Computed values

Calculations on Hf2Ti2VN5 [I4/mmm] with DFT (PBE) yield a density of states within about 0.2 eV of the Fermi energy of 0.510 states/eV per atom.

With DFT (r2SCAN), we obtain for TaW2 intermetallic [Fmmm, No. 69] a density of states within about 0.2 eV of the Fermi energy of 0.433 states/eV per atom and an average vF of 7.677 10⁵ m/s.

Calculations on InYSb2N4 [Pmm2] with AM05 yield a density of states within about 0.2 eV of the Fermi energy of 0.159 states/eV per atom.

With DFT-LDA, we obtain for MoVS4 (molybdenum vanadium sulfide) [P-6m2, No. 187] a density of states within about 0.2 eV of the Fermi energy of 0.512 states/eV per atom and a largest on-site spin moment of 0.000 μ_B.

Calculations on In2AuGaP4 (indium gold gallium phosphide) [Pmm2, No. 25] with DFT (PBEsol) yield a density of states within about 0.2 eV of the Fermi energy of 0.368 states/eV per atom.

Calculations on NiAgSe2S2 [P2/m, No. 10] with DFT (PBE) yield a density of states within about 0.2 eV of the Fermi energy of 0.530 states/eV per atom.

With optB88-vdW, we obtain for LiMgBi intermetallic [P4/nmm, No. 129] a density of states within about 0.2 eV of the Fermi energy of 0.220 states/eV per atom, a modulus of rigidity (Hill average) of 21.26 GPa, a Hill Young's modulus EH of 53.04 GPa, an elastic tensor component C11 of 63.67 GPa, an elastic tensor component C12 of 26.55 GPa and an elastic tensor component C13 of 20.22 GPa.

Calculations on Cu2ZrP2 [P-3m1] (+0.8% biaxial strain in the (0001) plane) with DFT (PBEsol) yield a density of states within about 0.2 eV of the Fermi energy of 0.139 states/eV per atom, a strain-induced change in total energy of 1.506 meV/atom and a ⟨σ∥⟩ (tension positive) of 2.161 GPa.

With rSCAN, we obtain for Nb2W2Mo intermetallic [C2/m, No. 12] (under biaxial strain of -1% in the (001) plane) a density of states within about 0.2 eV of the Fermi energy of 0.492 states/eV per atom.

With WC, we obtain for Ga2AlInN2As2 [P3m1, No. 156] a density of states within about 0.2 eV of the Fermi energy of 0.199 states/eV per atom.

Calculations on In [P6/mmm, No. 191] with RPBE+D3 yield a density of states within about 0.2 eV of the Fermi energy of 0.588 states/eV per atom and an average vF of 12.49 10⁵ m/s.

Calculations on Au2SiP2 [Cmcm, No. 63] with DFT (PBEsol) yield a density of states within about 0.2 eV of the Fermi energy of 0.322 states/eV per atom.